GdNaO8Pd6 in Pm-3, cubic | r²SCAN (remark: the magnetic order is undecided) | net magnetic moment μ: 0.4 μB per atom
silicon(IV) oxide in Pm-3m, cubic, substitutional vanadium on the Si site | the study of a defect in HSE06 (with r2SCAN's lattice and size correction) | donor level below the CBM (HSE06): 5.05 eV | acceptor transition level of the defect above the valence band maximum (HSE06): 5.02 eV | depth of the deepest CTL from the closest band edge (HSE06 hybrid functional): 2.33 eV
Li2Ag5Cd5 in P3m1 | r2SCAN+rVV10 | Wulff-shape surface energy Σγ_hkl A_hkl/ΣA_hkl: 1.042 J/m2 | flatness of the minimum-surface-energy crystal shape: 1 | degree of elongation of the equilibrium particle shape: 1.02 | ECS sphericity: 0.96 | E_f of a 5 nm nanoparticle: 0.012 eV/atom
LaBiO3 in R3c, Pb on La's site | the study of a defect (r2SCAN, against HSE06's band edges) | defect formation energy E_f (EF at midgap, most favorable chemical potentials): 0.15 eV
GdP5 in P21/m, monoclinic | r²SCAN | crystal density: 4.17 g/cc | cohesive energy Ec: 4.13 eV/atom
α-ditantalum carbide in P-3m1, trigonal, face: (0 0 1) | LDA | (001) surface energy (lowest-energy termination): 3.21 J/m2 | (001) work function for the energetically most favorable termination: 5.02 eV
As4GeSiSr2 in I-4, tetragonal | r2SCAN+rVV10 | formation energy per atom: -0.7 eV/atom
Ag2GeTe4Zn in I-4, tetragonal | HSE | calculated band-gap energy: 0.9 eV
Er2Mo3Si4 in P21/c | r²SCAN (remark: 4f moments left out) | net magnetic moment μ: 0.0 μB per atom
HfMoNi6 in Pmm2, orthorhombic, (100) facet, without spin polarization | r²SCAN | E_surf: 2.6 J/m2
NbO72W5Y36 in P-1, triclinic | r²SCAN | atomic volume: 14 Å³/atom
Ag2MgSr2 in P4/mbm, tetragonal | r²SCAN | compression modulus: 32 GPa
BaCdPF in P4/nmm | r2SCAN+rVV10 | crystal density: 5.64 g/cc | decomposition energy ΔEd (compound minus competing phases): -18 meV/atom | cohesive energy Ec: 4.07 eV/atom
N4Nb2Zr in Cmcm, orthorhombic | r²SCAN | formation energy per atom: -1.4 eV/atom
CdCuGaS3 in Cm, monoclinic, (010) facet | r²SCAN (remark: on (010), next to Ga and S) | r2SCAN E_act for H2_ads dissociation: 0.82 eV | H2 dissociation barrier starting from the gas-phase molecule at the r2SCAN level: 0.756 eV | r2SCAN dissociative adsorption energy of H2 (adjacent fragments): 0.06 eV | r2SCAN TS energy for H2 dissociation relative to the gas-phase molecule and clean surface: 0.76 eV
Ba2GaTe5Y in Cmc21, orthorhombic | HSE | valence band complexity factor Nv*K* from HSE06: 0.9 | smallest eigenvalue of the HSE06 hole effective mass tensor: 0.34 m0 | HSE06-calculated hole mass mh along the highest-mass direction: 0.89 m0 | min[E_VB1(k) − E_VB2(k)] for the top two valence bands near the VBM (HSE06): 0.07 eV | assured hole Fermi surface complexity factor (HSE06): 0.9 | assured hole density-of-states effective mass (HSE06): 0.50 m0
Li4Mo3O8 in C2, monoclinic, (201) facet | r2SCAN+U+rVV10 | E_surf: 1.0 J/m2
BaGa3Pd2 in P6/mmm, hexagonal | r²SCAN | crystal density: 7.82 g/cc | decomposition energy ΔEd (compound minus competing phases): 101 meV/atom | cohesive energy Ec: 3.71 eV/atom | density of states at the Fermi energy: 0.56 per eV per atom
AsHgS3Tl in Cmce, orthorhombic | r2SCAN+rVV10 | shear modulus: 12 GPa | Young's modulus: 31 GPa
RbScO2 in P63/mmc | r²SCAN | net magnetic moment μ: 0.0 μB per atom
Ba3Ga3N5 in C2/c, monoclinic, neutral V_{N} | r²SCAN | total magnetic moment difference (cell with one vacancy minus perfect cell): 1 μ_B
CdI2-type silicon(IV) sulfide, B_{Si} | r2SCAN+rVV10, against HSE06's band edges | energy separation between the deepest defect level and the nearest band edge: 1.04 eV | defect donor level below the conduction band edge: 1.31 eV | acceptor transition level of the dopant relative to the valence-band maximum: 1.04 eV
Al5V in P6322, hexagonal | r²SCAN | crystal density: 3.41 g/cc | decomposition energy ΔEd (compound minus competing phases): 50 meV/atom | cohesive energy Ec: 3.95 eV/atom | density of states at the Fermi energy: 0.47 per eV per atom
KErW2O8 in C2/c | r²SCAN | shear modulus: 45 GPa | Young's modulus: 117 GPa